Q: What does DFT (r2SCAN) give for CuCdZnF6 (P-31c)?
A: The n-type DOS effective mass is 18 m0, the effective conduction band density of states (300 K) is 1.9e+21 cm^-3, the energy separation to the next conduction band of the same spin is 1.22 eV, the effective mass of holes is 24 m0, the mdh* is 15 m0 and the NV (300 K) is 1.4e+21 cm^-3.

Q: What does r²SCAN+U+rVV10 give for HgCrSbCl6 (P312)?
A: The distance to the convex hull is 133 meV atom⁻¹, the volumetric mass density is 3.30 g/cm^3 and the SOC-corrected formation energy is -0.940 eV atom⁻¹.